- AgTi2 (space group #139), (100) facet, 7.3-Å-thick slab: HSEsol work function 3.4 eV
- SnHgCa (space group #186), (10-10) facet, 8.3-Å-thick slab: r2SCAN+SOC work function 4.1 eV
- Zn2Hf3 (space group #123), (101) facet, 12.7-Å-thick slab: HSE06 work function 4.0 eV
- SnNiRhHf (space group #216), (110) facet, 6.7-Å-thick slab: r2SCAN+rVV10 work function 4.2 eV
- Al2Mo2Ti, (100) surface slab, approximately 10 Å thick, indexed in the ordered unit cell, with Co on the outermost Al sites: BEEF-vdW work function 4.4 eV
- ZnCu2Au (space group #119), (100) facet, 3.8-Å-thick slab: r2SCAN work function 4.6 eV
- SnAg (space group #87), (110) facet, 7.5-Å-thick slab: PBEsol work function 4.2 eV
- ZrTi2CrN4 (space group #160), (11-20) facet, 4.6-Å-thick slab: PBEsol work function 3.4 eV
- Mo2S2SeTe, Sb substitutional on S (site 1 of 2) in a sheet, substituted fraction x = 1/12: HSE06 (remark: doubtful: the k-mesh, or the interpolation on it, may be too coarse) work function 5.1 eV
- Fe2LaSi (space group #166), (11-20) facet, 4.0-Å-thick slab: r2SCAN work function 3.6 eV
- Ta2W, (110) film, about 9 Å thick ({611} on the underlying cubic axes): HSE06 work function 3.7 eV
- Bi2Ti (space group #70), (010) facet, 5.1-Å-thick slab: HISS work function 4.2 eV
- H2V2O5 (space group C2/m), (100) surface, 11.9 Å film: r2SCAN+D3(BJ) work function 5.4 eV
- La2WMoC3 (space group Cm), (010) surface, 8.5 Å film: HSE06 work function 2.8 eV
- Ir2CaSiGe (space group #129), (100) facet, 4.1-Å-thick slab: PBEsol work function 4.1 eV
- BaAg3In, (100) film, about 8 Å thick, with Zn for the outermost Ag: r2SCAN work function 3.4 eV
- Ag6Pd2Pt (space group #12), (100) facet, 16.9-Å-thick slab: PBEsol work function 4.5 eV
- B8 AlP, (10-10) facet, 18.6-Å-thick slab: r2SCAN work function 6.0 eV
- CuBaO2 (space group #152), (10-10) facet, 11.4-Å-thick slab: r2SCAN+rVV10 work function 3.9 eV
- Al2HfSc4 (space group #166), (10-11) facet, 12.3-Å-thick slab: r2SCAN+SOC work function 3.3 eV
- Hf2Si, (100) surface slab, approximately 10 Å thick, with Zr on the outermost Hf sites: HSE06 work function 2.7 eV
- Ir2PdGa3 (space group P4/mmm), (110) surface, 6.2 Å film: r2SCAN+D3(BJ)+SOC work function 4.8 eV
- Ni5Fe2 (space group #166), (11-20) facet, 4.9-Å-thick slab: r2SCAN work function 4.3 eV
- Sb4STe5, neutral missing Sb atom (site 3 of 4) in a sheet, 20-site supercell: BLYP (remark: doubtful) work function 4.9 eV
- InNiY2, (110) surface slab, approximately 7 Å thick, indexed in the ordered unit cell, with Al on the outermost In sites: HSE06 work function 3.3 eV
- RhIr2Mg6, (0001) surface slab, approximately 8 Å thick, indexed in the ordered unit cell, with Hg on the outermost Mg sites: BLYP work function 3.9 eV
- Y3Cu4Zn2 (space group C2/m), (110) surface, 3.9 Å film: HISS work function 2.9 eV
- FeCu8 (space group I4/mmm), (110) surface, 10.7 Å film: HSE06 (remark: not the ground state) work function 4.3 eV
- SnGa5Ti4 (space group #83), (110) facet, 4.5-Å-thick slab: r2SCAN work function 3.7 eV
- InRh2Ba (space group #166), (11-20) facet, 4.6-Å-thick slab: vdW-DF-C09 work function 3.3 eV
- Co2Fe7 (space group #164), (0001) facet, 7.3-Å-thick slab: HSE06 (remark: doubtful: the cells may be in different spin or electronic states, so their differences needn't come from the stated change) work function 3.7 eV
- ScS (space group P63/mmc), (11-20) surface, 5.4 Å film: LDA work function 3.2 eV